hexagonal ScFeGe (P-62m, No. 189) by DFT (r2SCAN) -> G 74 GPa, elastic modulus (E) 181 GPa
Ag4HfV4O14 (R-3) by the learned potential PET-OMATPES, at its own relaxed structure and not DFT's -> equilibrium volume predicted by a machine-learned interatomic potential 17.96 Å³ per atom, E_f (MLIP energies, MLIP-relaxed geometries) -2.014 eV per atom, machine-learned force field energy above the hull of competing phases at MLFF-optimised geometries 56 meV per atom
orthorhombic MgAl2S4 (magnesium thioaluminate) (Pna21, No. 33) by DFT (r2SCAN) -> E_form -1.39 eV per atom
orthorhombic KFeO2 (potassium ferrite) (Fdd2, No. 43) by DFT (r2SCAN) -> bulk modulus 53 GPa